Crystal; Space group; Functional; Result
PtCuZn6; R-3m; r2SCAN meta-GGA; "DOS at E_F with SOC 0.22 per eV per atom; atomisation energy per atom including spin-orbit effects 2.42 eV atom⁻¹"
CuFeCr2O7; P1, triclinic; r2SCAN+U; volume per atom 11.7 Å3/atom